DFT-r2SCAN gives the substitutional Ta-F pair (both on Cu sites) in Cu (copper) (Fm-3m) (108-site supercell) (remark: this method missed its lab check on indium's pairs in Cu and Ag; the interaction reaches far, so further shells and periodic images may matter) a maximum binding energy among the configurations examined (attraction positive) of 0.582 eV.